DFT results

Q: What does PET-OMat-S (machine-learned potential) give for Al3Cu2Ag [Fmm2, no. 42]?
A: The softest optical mode frequency at q = 0 (negative if unstable) is 83.36 cm^-1.

Task: estimate the rigid-ion Morse (force field) result for Zr2ZnCaO6 [P4/mmm, no. 123].
Answer: softest optical mode frequency at q = 0 (negative if unstable) -120.1 cm^-1

Q: What does PET-OMat-S (machine-learned potential) give for MoCuLi2NaSe4 [P-42m, no. 111] (remark: not the ground state)?
A: The softest optical mode frequency at q = 0 (negative if unstable) is 64.86 cm^-1.

Q: What does DFT-PBEsol give for cubic TiSrO3 (at 6 gigapascals)?
A: The softest optical mode frequency at q = 0 (negative if unstable) is 87.15 cm^-1, the average high-frequency dielectric constant is 6.307, the orientationally averaged refractive index in the long-wavelength limit is 2.511 and the extraordinary minus ordinary refractive index is 0.000.
In experiments on TiSrO3 (Pm-3m) at ambient pressure, the electronic permittivity is 6.2 (square of refractive index). In experiments on TiSrO3 (cubic, Pm-3m) at ambient pressure, the refractive index is 2.41 (mean index). In experiments on TiSrO3 (phase not stated) at ambient pressure, the size of the birefringence is 0.0024 (single crystal, fully 18O-substituted, approximate low-temperature maximum, under 1.40 kV/cm along [110], rotating analyzer).

Task: estimate the PET-OMAD-S (machine-learned potential) result for CSi3 [P3m1, no. 156] (+1% [0001] uniaxial strain, lateral dimensions fixed).
Answer: softest optical mode frequency at q = 0 (negative if unstable) 173.2 cm^-1

Q: What does rSCAN give for cubic CdTe [F-43m, no. 216] (+3.6% [001] uniaxial strain, lateral dimensions fixed)?
A: The softest optical mode frequency at q = 0 (negative if unstable) is 127.3 cm^-1.

Task: estimate the PET-OMat-S (machine-learned potential) result for RuPdSi2 [P21].
Answer: softest optical mode frequency at q = 0 (negative if unstable) 92.92 cm^-1

Task: estimate the DFT-PBE result for TiZnO3 [Pna21, no. 33] ((001) plane strained biaxially by -1.5%).
Answer: softest optical mode frequency at q = 0 (negative if unstable) 82.14 cm^-1

Task: estimate the SevenNet-0 (machine-learned potential) result for Ir4InLiO8 [F-43m, no. 216].
Answer: softest optical mode frequency at q = 0 (negative if unstable) 55.77 cm^-1

Q: What does DFT (LDA) give for CaF2-type CoSi2 (strained +4.5% in shear between [001] and [110])?
A: The softest optical mode frequency at q = 0 (negative if unstable) is 330.7 cm^-1.

Task: estimate the PET-OMAD-S (machine-learned potential) result for Zn2SSe [P3m1].
Answer: softest optical mode frequency at q = 0 (negative if unstable) 60.60 cm^-1

Q: What does DFT-r2SCAN give for TlBiS2 [R-3m] (+1.5% biaxial strain in the (0001) plane)?
A: The softest optical mode frequency at q = 0 (negative if unstable) is 38.18 cm^-1.

Task: estimate the CHGNet 0.3.0 (machine-learned potential) result for VPb2LuO6 [P4/mmm, no. 123].
Answer: softest optical mode frequency at q = 0 (negative if unstable) -303.9 cm^-1

Task: estimate the DFT (LDA) result for ZnMgF4 [Cmmm, no. 65].
Answer: softest optical mode frequency at q = 0 (negative if unstable) -53.84 cm^-1

Task: estimate the DFT-PBEsol result for anatase-type SnO2 [I41/amd, no. 141].
Answer: softest optical mode frequency at q = 0 (negative if unstable) 144.7 cm^-1

Task: estimate the CHGNet 0.3.0 (machine-learned potential) result for a sheet of TaTe2 (+3% biaxial strain in its plane).
Answer: softest optical mode frequency at q = 0 (negative if unstable) 62.57 cm^-1

Q: What does DFT-PBE give for MgSr2BaGe2O8 [P-3m1, no. 164]?
A: The softest optical mode frequency at q = 0 (negative if unstable) is -100.6 cm^-1.

Task: estimate the rigid-ion Morse (force field) result for ZnMg3O4 [C2/m, no. 12] ((001) plane strained biaxially by +1.5%).
Answer: softest optical mode frequency at q = 0 (negative if unstable) 152.8 cm^-1

Q: What does SevenNet-l3i5 (machine-learned potential) give for low cristobalite (SiO2) (-1% uniaxial deformation along [001])?
A: The softest optical mode frequency at q = 0 (negative if unstable) is 35.94 cm^-1.

Task: estimate the MACE-MPA-0 (machine-learned potential) result for AlSnGe2 [Pmm2, no. 25].
Answer: softest optical mode frequency at q = 0 (negative if unstable) 36.75 cm^-1

Q: What does DFT-PBEsol give for hexagonal La2O3 [P-3m1, no. 164] ((11-20) plane strained biaxially by -4.5%)?
A: The softest optical mode frequency at q = 0 (negative if unstable) is 112.4 cm^-1, the average high-frequency dielectric constant is 4.999 and the orientationally averaged refractive index in the long-wavelength limit is 2.236.
As measured, unstrained La2O3 (P-3m1) has an electronic permittivity of 4 (from refractive index squared) and a refractive index of 2.03 (at 589 nm).

Task: estimate the DFT-PBEsol result for InCu2ScO4 [C2/m, no. 12].
Answer: softest optical mode frequency at q = 0 (negative if unstable) 65.21 cm^-1

Task: estimate the MACE-MPA-0 (machine-learned potential) result for RhCo [C2/m, no. 12].
Answer: softest optical mode frequency at q = 0 (negative if unstable) 99.96 cm^-1

Q: What does DFT-r2SCAN give for wurtzite CdSe [P63mc]?
A: The softest optical mode frequency at q = 0 (negative if unstable) is 32.06 cm^-1.